Calculated properties

| Crystal | Symmetry | System | Method | Remark | Result |
|---|---|---|---|---|---|
| HfF4(100) | - | reaction Hf* + N2H4(g) → Hf(N2H4)* at a top Hf atom (originally bonded to 6 F), 1.52 nm² cell | HSE06-D3(BJ)//r2SCAN+rVV10 | not checked against measurements | ΔE of ligand uptake -1.82 eV |
| reaction Ir(MeCp)* → Ir(cyclo[C(CH2)CHCHCHCH])* + H* on Ir(100) | - | - | harmonic transition-state theory on RPBE//rev-vdW-DF2 | an adsorbate's ring lies on the surface, and has nearly left its metal; the barrier may be too low, as DFT didn't follow the whole path | log10 of the reverse rate coefficient in s⁻¹ per surface site at 300 °C, for unit coverages of the reacting species 3.7 |
| SiCl3-elimination step cyclo[C(CH3)(SiCl3)CHCHCHCH]* → (MeCp)* + SiCl3* on an Si-terminated ZrSi2(021) slab (cell axes ordered c < a < b) | - | - | harmonic transition-state theory on r2SCAN+rVV10//rev-vdW-DF2 | the same calculation in rev-vdW-DF2 missed its lab check on barriers; further bonds break past the saddle | decadic logarithm of the forward rate coefficient in s⁻¹ at 200 °C -2.1; decadic logarithm of the forward rate coefficient in s⁻¹ at 300 °C 0.9; decadic logarithm of the forward rate coefficient in s⁻¹ at 400 °C 3.0; log10 of the reverse rate coefficient in s⁻¹ per surface site at 300 °C, for unit coverages of the reacting species -9.9; log10 of the fraction of gas-phase collisions with the surface that lead to reaction at 300 °C -7.1 |
| sphalerite-type AlN with Sr and Ge occupying 8.33% and 8.33% of the cation sublattice, respectively | - | cell and ions relaxed to zero stress, single Al40Sr4Ge4N48 SQS cell | r2SCAN+rVV10 | - | volume per cation 22.22 Å^3 |
| amorphous In-Zn mixed oxide with a molar In-to-Zn ratio of 5:1 | - | In atom (bonded to 6 O at 2.11 to 2.19 Å), quenched sample no. 5, free of defects | r²SCAN | such values missed their lab check, which had only other elements; a learned potential made the glass | indium-115 quadrupolar coupling C_Q 98 MHz; η (EFG) 0.46 |
| clean, dimerized Si0.5Ge0.5(100) with p(2x2) dimer buckling | - | Ti atom (in Cl3Ti; bonded to 3 Cl, and to 2 Ge and 2 Si of the surface) of reacted TiCl4 (split into Cl3Ti (on Ge and Si) and Cl (on Si)), adsorbed at an areal density of 0.82/nm² | PBEsol ΔSCF on r2SCAN+rVV10 geometries | not checked against measurements; one random arrangement of the alloy; other products may be lower; less sure, as electrons probably drifted into a level that the hole pulls down; less sure for a transition metal in a compound | Ti 2p3/2 core-level shift with respect to Ti bound to 4 Cl atoms in gaseous TiCl4 -4.27 eV |
| beta-Si3N4 | - | Si_N–Ti_Si pair, charge +3, spin 1, on the N site with 3 Si at a mean 1.74 Å, about Cs symmetry, nucleus: Si with 4 N at 1.70 to 1.79 Å, 3.13 Å from the atom with the most spin, mean of 2 alike | DD-PBE0 on HSE06 geometries | the isotropic part lacks core polarization | ²⁹Si isotropic hyperfine coupling constant -2.04 MHz; axial component b of the ²⁹Si hyperfine tensor (A∥ = a + 2b) -0.45 MHz |
| zircon-type HfSiO4 | - | Ti_Hf–V_Hf pair, charge -1, spin 1/2, about C1 symmetry, nucleus: Si with 4 O at 1.58 to 1.66 Å, 3.21 Å from the atom with the most spin | PBEsol on HSE06 geometries | this charge is never the stable one; the isotropic part lacks core polarization | ²⁹Si isotropic hyperfine coupling constant 3.73 MHz; axial component b of the ²⁹Si hyperfine tensor (A∥ = a + 2b) -0.29 MHz |
| amorphous Ga-Zn mixed oxide with a molar Ga-to-Zn ratio of 1:1 | - | O atom (bonded to 1 Ga and 3 Zn; 3.84 Å from the defect) at interstitial H (charge +1; as a hydroxyl; nearest metals Ga at 2.3 Å, Zn at 2.4 Å, Zn at 2.5 Å, Ga at 2.7 Å and Ga at 2.8 Å) | HSE06 on r2SCAN geometries | such values missed their lab check; a learned potential made the glass | nuclear quadrupole coupling constant C_Q of ¹⁷O 3.85 MHz |
| Si dangling bond back-bonded to one Ge, one O and one Si near the interface of HfO2/SiO2 on Si0.5Ge0.5(001) pseudomorphically strained to Si | - | 0.4 Å into the Si0.5Ge0.5 from interface 4, the lower (001) face of Si0.5Ge0.5 against SiO2, total charge 0, reaction: Si-H + H2O → Si-OH + H2 | RPBE | one path at one site in one model; not checked against measurements | forward reaction barrier 2.23 eV |
| rhombohedral LiTaO3 | R3c | LiNbO3-type, equibiaxial tensile strain in the (0001) plane, relaxed along the plane normal | r²SCAN | - | biaxial elastic modulus M at small strain 252 GPa |
| third transition state in the aqueous cleavage of the Si-O bond of Si(OSiH3)3-OH (a cluster model of SiO2) by water (helped by ethylenediamine) | - | 3 further explicit waters, etchant at 1 mol/L, associative path; at this point: H transfer | B3LYP-D4/C-PCM | - | Si(central)–O(leaving) bond length 1.896 angstrom; imaginary frequency magnitude 329 cm⁻¹ |
| fluorinated m-HfO2(-111) with 18.3 F/nm² | - | reaction Hf* + 4 F* + 2 NMe3(g) → Hf vacancy + HfF4(NMe3)2(g) at a top Hf atom (originally bonded to 6 F; already out on the surface, 6.3 Å from its lattice site), 1.31 nm² supercell with the surface rebuilt | r2SCAN+rVV10 | not checked against measurements; the surface has many rebuilt forms, and lower ones may exist; the surface is metastable, as it has a lower form | overall reaction energy per removed atom 0.28 eV |
| wurtzite ZnO | P63mc | In on Zn's site next to a vacancy of O, net spin 0 μB at charge +3 and 1 μB at charge +2, in a metastable form at charge +3 | r²SCAN | one charge is never the lowest (negative U); the pair isn't bound at some charges; one charge would lose its carrier to a band; from an extrapolated curve; such barriers missed their lab check, and real ones can be far lower | classical barrier to electron trapping by the defect in charge state +3, from configuration-coordinate curves 0.09 eV |
| polar orthorhombic HfO2 (space group 29) with cation-site K at 6.25% and compensating O vacancies on 4.69% of the O sublattice | - | 0 GPa, Hf30K2O61 quasirandom supercell, single configuration, single domain, 1-axis on the long axis, 3-axis on the polarization vector as defined from cubic fluorite | r2SCAN+rVV10 | not checked against measurements; the polar phase is strongly distorted | elastic tensor component C44 75 GPa; elastic tensor component C55 78 GPa; elastic tensor component C66 87 GPa |
| quartz-type GeO2 | - | N_O–Y_Ge pair, charge 0, spin 1, about C1 symmetry, nucleus: O with 2 Ge at 1.74 Å, 3.03 Å from the atom with the most spin | DD-PBE0 on HSE06 geometries | - | ¹⁷O hyperfine coupling (Axx + Ayy + Azz)/3 -4.04 MHz; ¹⁷O anisotropic HFCC A_aniso (A∥ = A_iso + 2A_aniso) -1.02 MHz; CQ(¹⁷O) -7.68 MHz; Voronoi spin population of the atom 0.011 electrons |
| c-In2O3 | - | Br_O center, charge +2, spin 1/2, about C1 symmetry, nucleus: In with 6 O at 2.11 to 2.27 Å, 2.27 Å from the atom with the most spin | HSE | the isotropic part lacks core polarization | isotropic part of the ¹¹⁵In hyperfine interaction -67.4 MHz; anisotropic ¹¹⁵In hyperfine interaction constant b (A∥ = a + 2b) -2.18 MHz |
| 2×1-reconstructed Ge(001), otherwise H-terminated | - | reaction GeH3SiH3(g) → GeH3* + SiH3* (dissociative adsorption) at the two atoms of one dimer (bare Ge and bare Ge), slab model with a 2.56 nm² lateral cell | r2SCAN+rVV10 | - | length of the newly formed Ge-Ge bond in the product 2.42 angstrom; r(Si-Ge), bond formed, in the product geometry 2.37 angstrom |
| Rh on one Ti site 4.2 Å below the TiN(100) surface | - | - | rev-vdW-DF2 | - | height of Rh relative to the top atomic plane of the clean surface -4.41 angstrom; Rh displacement from the ideal lattice site 0.16 angstrom; shortest Rh–N distance 2.09 angstrom; shortest Rh–Ti distance 2.89 angstrom; QTAIM charge of Rh 0.60 e; largest atomic displacement in the host lattice 0.23 angstrom |
| amorphous In-Ga mixed oxide with a molar In-to-Ga ratio of 3:1 | - | O atom (bonded to 4 In at 2.09 to 2.33 Å), quenched sample no. 7, free of defects | r²SCAN | such values missed their lab check; a learned potential made the glass | nuclear quadrupole coupling constant C_Q of ¹⁷O -2.31 MHz; η (EFG) 0.61 |
| orthorhombic TiSi2 | Fddd | unsupported Ø 1.57 nm nanowire with [100] axial orientation, made, a < b < c setting, 66 atoms per wire unit cell, composition Ti22Si44 | PBEsol on rescaled r2SCAN geometries | not checked against measurements; partly reconstructed from the ideal cut | formation energy per atom relative to the parent bulk crystal at 0 K 0.476 eV per atom; effective surface energy γ_eff at 0 K (excess energy per nominal area) 2.16 J/m2 |
| clean amorphous HfO2 surface | - | ligand transfer O* + MoF6 → O-MoF5* + F*, which hands F to a top Hf atom (originally bonded to 5 O), periodic surface cell, 1.19 nm² in area | r2SCAN+rVV10 | one patch of a glass that a learned potential made | zero-point energy change upon adsorption prior to reaction 0.05 eV; change in zero-point energy from the separated reactants to the product 0.03 eV |
| dicobalt hexacarbonyl tert-butylacetylene adsorbed on α-cristobalite SiO2(101) with 4.9 F per nm² | - | coverage 0.61 per nm², intact | r2SCAN+rVV10 | not checked against measurements | ΔE_ads (negative means binding) -0.74 eV |
| amorphous multicomponent oxide with In, Ga and Zn cations in a mole ratio of 4:1:1 | - | In atom (bonded to 5 O and 1 H; to 6 O without the defect; 2.08 Å from the defect) at an O vacancy holding one H (charge +1; as H on metal; the missing O was bonded to 2 In, 1 Ga and 1 Zn; nearest metals Ga at 1.6 Å, Zn at 2.1 Å, In at 2.4 Å, In at 2.5 Å and Ga at 3.2 Å) | HSE06 on r2SCAN geometries | such values missed their lab check, which had only other elements; a learned potential made the glass | indium-115 quadrupolar coupling C_Q -166 MHz |
| Ru-doped Σ5 (310)[001] symmetric tilt grain boundary of bcc W | - | areal solute density 1/0.79 nm⁻² | RPBE | only its sign in r2SCAN was checked against measurements | solute-induced change in the work of separation per solute atom in the Rice-Wang model, solute staying where cleavage leaves it (negative = embrittling) -0.51 eV |
| reaction Hf(CH3O)(MeCp)2(CH3)(NH)* → Hf(CH3O)(MeCp)2(NH)* + CH3* on Hf/N-terminated HfN(100) | - | - | rev-vdW-DF2 | this method missed its lab check | forward activation barrier from the adsorbed reactant 0.39 eV |
| zinc-blende BAs | - | Cl_i center, minimum-energy geometry along the jump path | HSE | not checked against measurements | relaxation volume in charge state -1 with the Fermi level at the valence band maximum 23.3 Å^3; relaxation volume for q = -1, EF at the CBM 24.3 Å^3 |
| tetragonal Ti2N | P4_2/mnm | I_i center, in equilibrium with I2 at 1 bar, compound phases excluded | RPBE on rescaled r2SCAN geometries | not checked against measurements; the lowest interstitial has a host atom off its site, which may take a high barrier to reach; in the undisturbed crystal it would dissolve less, bind to vacancies more strongly and perhaps move faster; the small cell strains the interstitial, raising its energy | log₁₀ solubility of I (I/host atomic ratio) at 100 °C -99.2; log₁₀ solubility of I (I/host atomic ratio) at 400 °C -57.1; log₁₀ solubility of I (I/host atomic ratio) at 800 °C -37.6 |
| Zn2SnO4 (P4122) with F on 3.12% of the O sites (1.5×10²¹ cm⁻³) | - | periodic array of neutral dopants, site beside 3 Zn and 1 Sn, at the undoped r2SCAN lattice, site symmetry 1, no spin-orbit coupling | TASK on r2SCAN geometries | not checked against measurements; another form is close in energy, and other methods may prefer it | doping-induced shift of the lowest sublevel of the split valence band edge -0.041 eV; spectral weight (SW) of the lowest of the levels split from the top of the valence band 40 %; doping-induced shift of the second-lowest VBM-derived level 0.019 eV; spectral weight of the second-lowest sublevel of the split valence band edge 37 % |
| alpha-Al2O3 | R-3c | Tc_Al center, charge -1, spin 1/2, about C3 symmetry, nucleus: Al with 6 O at 1.84 to 2.02 Å, 2.76 Å from the atom with the most spin, mean of 3 alike | r2SCAN on HSE06 geometries | the isotropic part lacks core polarization | a_iso(²⁷Al) 1.51 MHz; ²⁷Al dipolar hyperfine coupling b (A∥ = a_iso + 2b) 0.67 MHz |
| wurtzite AlN | - | Na_Al center, charge +2, spin 1, about C3v symmetry, nucleus: N with 4 Al at 1.86 to 1.90 Å, 2.86 Å from the atom with the most spin, mean of 6 alike | HSE | the ground state is unsure; may be spin-contaminated | PAW-sphere p spin population of the atom 0.038 electrons |
| amorphous In-Ga-Zn oxide (In:Ga:Zn = 5:1:6) | - | In atom (bonded to 5 O; 3.72 Å from the defect) at an O vacancy holding one H (charge -1; as H on metal; the missing O was bonded to 2 In and 1 Ga; nearest metals Ga at 1.6 Å, In at 1.7 Å, In at 2.4 Å, Zn at 3.3 Å and Zn at 3.7 Å) | HSE06 on r2SCAN geometries | such values missed their lab check, which had only other elements; a learned potential made the glass; it may ionize in a larger cell; metals trap two of the electrons, and in HSE06 such forms are almost never as stable as charge +1; the sign means little, as η is near 1 | indium-115 quadrupolar coupling C_Q 425 MHz |